Simulation summary

We ran r²SCAN shifted to the HSE06 gap on NaTl2GdF6 (sodium thallium gadolinium fluoride) (I4/m, tetragonal) and found that its long-wavelength index of refraction is 1.71, its ion-clamped dielectric constant is 2.94, its refractive index at 589 nm is 1.74, its optical birefringence (λ → ∞) is 0.000, its birefringence Δn at 589 nm is 0.002 and its Abbe's number is 35.

When Ho3NOSe2 (C2/m, monoclinic) is calculated with r²SCAN shifted to the HSE06 gap, the long-wavelength index of refraction is 2.43, the ion-clamped dielectric constant is 5.89, the refractive index at 589 nm is 2.56, the optical birefringence (λ → ∞) is 0.066, the birefringence Δn at 589 nm is 0.092 and the Abbe's number is 14.

We ran r²SCAN+rVV10 shifted to the HSE06 gap on Zr3Sn2S8 (C2/m) and found that its long-wavelength index of refraction is 3.26, its ion-clamped dielectric constant is 10.6, its refractive index at 589 nm is 3.75, its optical birefringence (λ → ∞) is 0.391, its birefringence Δn at 589 nm is 0.268 and its optical absorption edge at 1 μm⁻¹ (direct transitions only) is 1.40 eV.

When C14H14ClN (P-1, triclinic) is calculated with r²SCAN+rVV10 shifted to the HSE06 gap, the long-wavelength index of refraction is 1.84, the ion-clamped dielectric constant is 3.38, the refractive index at 589 nm is 1.91, the optical birefringence (λ → ∞) is 0.448, the birefringence Δn at 589 nm is 0.535 and the Abbe's number is 16.

We ran r²SCAN+rVV10 shifted to the HSE06 gap on In5AlCl8 (F-43m) and found that its long-wavelength index of refraction is 1.94, its ion-clamped dielectric constant is 3.75, its refractive index at 589 nm is 2.02, its Abbe's number is 14, its optical absorption edge at 1 μm⁻¹ (direct transitions only) is 4.00 eV and its calculated excess of the optical onset over the energy gap is 0.18 eV.

We ran r²SCAN shifted to the HSE06 gap on Na2S2SeZr (C2/m, monoclinic) and found that its long-wavelength index of refraction is 2.44, its ion-clamped dielectric constant is 5.97, its refractive index at 589 nm is 2.69, its optical birefringence (λ → ∞) is 0.155, its birefringence Δn at 589 nm is 0.238 and its optical absorption edge at 1 μm⁻¹ (direct transitions only) is 2.92 eV.

We ran r²SCAN+rVV10 shifted to the HSE06 gap on CmHAt2 (P63/mmc, hexagonal) and found that its long-wavelength index of refraction is 2.44, its ion-clamped dielectric constant is 5.95, its refractive index at 589 nm is 2.57, its optical birefringence (λ → ∞) is 0.010, its birefringence Δn at 589 nm is 0.001 and its Abbe's number is 15.

We ran r²SCAN+rVV10 shifted to the HSE06 gap on RbNaThCl6 (rubidium sodium thorium chloride) (P-31c, trigonal) and found that its long-wavelength index of refraction is 1.60, its ion-clamped dielectric constant is 2.57, its refractive index at 589 nm is 1.62, its optical birefringence (λ → ∞) is 0.008, its birefringence Δn at 589 nm is 0.008 and its Abbe's number is 46.